Calculated properties

interstitial O near the SiO<sub>2</sub>/4H-SiC interfaces on both polar faces, 7.2 Å into the 4H-SiC from interface 1, the Si face, (0001), of 4H-SiC against SiO2, bonded to 1 C + 2 Si at charge +2, bonded to 4 Si at charge -2 | TASK (remark: one site in one model; the same calculation in HSE06 missed its lab check) | effective correlation energy U (charge -1) -3.15 eV